Calculated properties

formula, symmetry, system, functional, remark, result
wurtzite GaN, P63mc, "complex of a F interstitial defect and P at the N position, spin-polarized, total moment 0 μB at charge state +3 and 1 μB at charge state +2, not the lowest-energy structure but a metastable one at charge state +3", r2SCAN, it has rearranged away from the named sites; one charge is never the lowest (negative U); one charge would lose its carrier to a band; such energies were too low in their lab check, vertical emission energy for radiative electron capture at charge state +3 2.05 eV; vertical photoionization energy for hole emission from charge state +3 0.32 eV
4H-SiC, -, "complex of a C vacancy and vanadium at the Si position, C_h plus Si_h, net spin 0 μB at charge -1, 1 μB at charge -2, metastable at charge -2", HSE06, such energies were too low in their lab check, "vertical emission energy for radiative electron capture at charge state -1 0.16 eV; vertical photoionization energy for electron emission from charge state -2 0.76 eV; vertical luminescence energy for valence-band hole capture, initial defect charge -2 2.38 eV; vertical photoionization energy for hole emission from charge state -1 2.98 eV"
beta-Ga2O3, C2/m, "complex of an O vacancy and Ca at the Ga position, 6 O around the Ga site (mean 2.00 Å) and 3 Ga around the O site (mean 1.87 Å), M = 1 μ_B for charge 0, 0 μ_B for charge -1, charge 0 in its metastable form", DD-r2SCAN, one charge is never the lowest (negative U); such values missed their lab check, vertical emission energy for radiative electron capture at charge state 0 0.93 eV; vertical photoionization energy for electron emission from charge state -1 3.95 eV
cubic Y2O3, Ia-3, "Bi on Y's site, on the Y site with 6 O neighbours at a mean 2.28 Å, net spin 0 μB at charge +2 and 1 μB at charge +1", HISS, one charge is never the lowest (negative U); the host also self-traps holes; such values missed their lab check, "vertical luminescence energy for valence-band hole capture, initial defect charge +1 1.13 eV; vertical photoionization energy for hole emission from charge state +2 4.14 eV"
monoclinic HfO2, P21/c, "complex of an O vacancy and a Hf vacancy, 3-fold Hf-coordinated O site, mean distance 2.08 Å, total magnetic moment 1 μB for q = -1 and 0 μB for q = -2", HSE06, one charge is never the lowest (negative U); the host also self-traps holes; such energies were too low in their lab check, "vertical luminescence energy for valence-band hole capture, initial defect charge -2 0.23 eV; vertical photoionization energy for hole emission from charge state -1 3.14 eV"
baddeleyite (ZrO2), -, "Ir at the Zr position, net spin moment: 1 μB for charge -4, 0 μB for charge -5", HSE06, it has rearranged away from the named sites; one charge is never the lowest (negative U); the host also self-traps holes; such energies were too low in their lab check, "vertical luminescence energy for valence-band hole capture, initial defect charge -5 3.33 eV"
periclase (MgO), -, "H interstitial defect, net spin moment: 1 μB for charge 0, 0 μB for charge -1", HSE06, one charge is never the lowest (negative U); such energies were too low in their lab check, "vertical emission energy for radiative electron capture at charge state 0 0.34 eV; vertical photoionization energy for electron emission from charge state -1 4.21 eV; vertical luminescence energy for valence-band hole capture, initial defect charge -1 2.33 eV; vertical photoionization energy for hole emission from charge state 0 6.20 eV"
C, Fd-3m, "Rh on C's site, net spin 0 μB at charge +1 and 1 μB at charge 0", HSE06, such energies were too low in their lab check, "vertical emission energy for radiative electron capture at charge state +1 2.12 eV; vertical photoionization energy for electron emission from charge state 0 2.74 eV; vertical luminescence energy for valence-band hole capture, initial defect charge 0 2.55 eV; vertical photoionization energy for hole emission from charge state +1 3.18 eV"
α-quartz SiO2, P3221, "complex of an O vacancy and Mg at the Si position, net spin moment: 1 μB for charge +1, 0 μB for charge 0", HISS, such values missed their lab check, "vertical emission energy for radiative electron capture at charge state +1 5.30 eV; vertical photoionization energy for electron emission from charge state 0 8.33 eV; vertical luminescence energy for valence-band hole capture, initial defect charge 0 0.64 eV; vertical photoionization energy for hole emission from charge state +1 3.67 eV"
zinc-blende GaAs, F-43m, "interstitial C, net spin 1 μB at charge +1 and 2 μB at charge 0, in a metastable form at charge +1", HSE06, the spin is unsure; such energies were too low in their lab check, "vertical emission energy for radiative electron capture at charge state +1 0.97 eV; vertical photoionization energy for electron emission from charge state 0 1.26 eV; vertical luminescence energy for valence-band hole capture, initial defect charge 0 0.09 eV; vertical photoionization energy for hole emission from charge state +1 0.38 eV"
cassiterite (SnO2), -, "Tc at the Sn position, net spin moment: 1 μB for charge +2, 2 μB for charge +1", DD-r2SCAN, such values missed their lab check, "vertical emission energy for radiative electron capture at charge state +2 2.04 eV; vertical photoionization energy for electron emission from charge state +1 3.70 eV; vertical luminescence energy for valence-band hole capture, initial defect charge +1 0.29 eV; vertical photoionization energy for hole emission from charge state +2 1.94 eV"
diamond cubic Si, Fd-3m, "complex of Te at a substitutional site and Bi at a substitutional site, net spin moment: 0 μB for charge +1, 1 μB for charge 0", HSE06, it has rearranged away from the named sites; depends on the cell's size; such energies were too low in their lab check, "vertical emission energy for radiative electron capture at charge state +1 0.05 eV; vertical photoionization energy for electron emission from charge state 0 0.12 eV; vertical luminescence energy for valence-band hole capture, initial defect charge 0 1.02 eV; vertical photoionization energy for hole emission from charge state +1 1.09 eV"
rutile TiO2, P42/mnm, "Mo on Ti's site, net spin 2 μB at charge 0 and 3 μB at charge -1, in a metastable form at charge 0", DD-r2SCAN, depends on the cell's size; such values missed their lab check, vertical emission energy for radiative electron capture at charge state 0 0.09 eV; vertical photoionization energy for electron emission from charge state -1 1.46 eV
corundum (Al2O3), -, "Mo at the Al position, net spin moment: 1 μB for charge +2, 2 μB for charge +1", DD-r2SCAN, such values missed their lab check, "vertical emission energy for radiative electron capture at charge state +2 5.87 eV; vertical photoionization energy for electron emission from charge state +1 8.42 eV; vertical luminescence energy for valence-band hole capture, initial defect charge +1 1.73 eV; vertical photoionization energy for hole emission from charge state +2 4.28 eV"
tetragonal SrTiO3, I4/mcm, "Ir on Ti's site, net spin 3 μB at charge +2 and 2 μB at charge +1", HISS, depends on the cell's size; may include a distortion of the host itself; such values missed their lab check, "vertical emission energy for radiative electron capture at charge state +2 1.58 eV; vertical photoionization energy for electron emission from charge state +1 3.51 eV; vertical luminescence energy for valence-band hole capture, initial defect charge +1 0.55 eV; vertical photoionization energy for hole emission from charge state +2 2.48 eV"
zircon (ZrSiO4), -, "Zr vacancy, spin-polarized, total moment 0 μB at charge state 0 and 1 μB at charge state -1, not the lowest-energy structure but a metastable one at charge state -1", HSE06, a lower electronic state was found; one charge is never the lowest (negative U); such energies were too low in their lab check, vertical emission energy for radiative electron capture at charge state 0 0.44 eV; vertical photoionization energy for hole emission from charge state 0 6.02 eV
A-type La2O3, -, "Sb at the La position, spin-polarized, total moment 0 μB at charge state +2 and 1 μB at charge state +1, not the lowest-energy structure but a metastable one at charge state +1", HSE06, one charge is never the lowest (negative U); the host also self-traps holes; such energies were too low in their lab check, "vertical luminescence energy for valence-band hole capture, initial defect charge +1 0.85 eV; vertical photoionization energy for hole emission from charge state +2 4.93 eV"
hafnium zirconium oxide (HfZrO4), Pc, "Au at the Hf position, spin-polarized, total moment 1 μB at charge state -4 and 0 μB at charge state -5, not the lowest-energy structure but a metastable one at charge state -4", HSE06, one charge is never the lowest (negative U); it has rearranged away from the named sites; an unsure charge correction; such energies were too low in their lab check, vertical emission energy for radiative electron capture at charge state -4 0.85 eV; vertical photoionization energy for electron emission from charge state -5 2.99 eV
monoclinic indium gallium zinc oxide (InGaZnO4), P2/m, "complex of a Zn-on-Ga antisite and Si at the Ga position, no cation disorder, net spin moment per supercell 1 μB in charge state +1 and 0 μB in charge state 0", HISS, such values missed their lab check, vertical emission energy for radiative electron capture at charge state +1 1.82 eV; vertical photoionization energy for hole emission from charge state +1 2.22 eV
beta-Si3N4, -, "complex of a N vacancy and Hf at the Si position, N site, CN = 3 (Si), d_avg = 1.73 Å, M = 0 μB (q = -1), 1 μB (q = -2), metastable at q = -2", HSE06, such energies were too low in their lab check, "vertical emission energy for radiative electron capture at charge state -1 0.13 eV; vertical photoionization energy for electron emission from charge state -2 1.43 eV; vertical luminescence energy for valence-band hole capture, initial defect charge -2 4.34 eV; vertical photoionization energy for hole emission from charge state -1 5.64 eV"
rhombohedral perovskite AlLaO3, -, "Cr at the Al position, net spin moment: 2 μB for charge +1, 3 μB for charge 0", HISS, such values missed their lab check, "vertical emission energy for radiative electron capture at charge state +1 3.47 eV; vertical photoionization energy for electron emission from charge state 0 5.63 eV; vertical luminescence energy for valence-band hole capture, initial defect charge 0 0.53 eV; vertical photoionization energy for hole emission from charge state +1 2.69 eV"
wurtzite AlN, P63mc, "O interstitial defect, spin-polarized, total moment 1 μB at charge state -1 and 0 μB at charge state -2, not the lowest-energy structure but a metastable one at charge state -2", HSE06, one charge is never the lowest (negative U); such energies were too low in their lab check, "vertical emission energy for radiative electron capture at charge state -1 0.75 eV; vertical photoionization energy for electron emission from charge state -2 4.08 eV; vertical luminescence energy for valence-band hole capture, initial defect charge -2 1.51 eV; vertical photoionization energy for hole emission from charge state -1 4.84 eV"
Cu2O, Pn-3m, "Mg on Cu's site, net spin 1 μB at charge 0 and 0 μB at charge -1, in a metastable form at charge 0", HSE06, such energies were too low in their lab check, "vertical emission energy for radiative electron capture at charge state 0 0.15 eV; vertical photoionization energy for electron emission from charge state -1 0.53 eV; vertical luminescence energy for valence-band hole capture, initial defect charge -1 1.50 eV; vertical photoionization energy for hole emission from charge state 0 1.88 eV"